DFT results

We ran GGA-PBE on the (11-20) facet of hexagonal Ta2CSe (#187) (6.4-Å-thick slab) and found that its specific surface energy is 1.55 J/m².

When the (110) surface of LiSi2N3 (Cmc21) (4.6 Å film) is calculated with MACE-MPA-0 (machine-learned potential), the specific surface energy is 1.69 J/m².

When the (11-20) facet of rhombohedral Zr2CN (#166) (4.9-Å-thick slab) is calculated with GGA-PBEsol, the specific surface energy is 3.36 J/m².

We ran SevenNet-0 (machine-learned potential) on the (11-20) facet of hexagonal ZrMoN2 (#187) (5.5-Å-thick slab) and found that its specific surface energy is 0.63 J/m².

We ran PET-OMat-S (machine-learned potential) on the (110) facet of B2 GaCo (8.2-Å-thick slab) and found that its specific surface energy is 1.34 J/m².

When the (100) surface of TiNiSi (P4/nmm) (3.6 Å film) is calculated with GGA-PBE, the specific surface energy is 2.28 J/m².

We ran r²SCAN on the (100) facet of tetragonal Li2PbGeS4 (#121) (9.7-Å-thick slab) and found that its specific surface energy is 0.46 J/m².

We ran GGA-PBE on the (010) facet of orthorhombic TaTiO4 (#65) (13.6-Å-thick slab) and found that its specific surface energy is 0.41 J/m².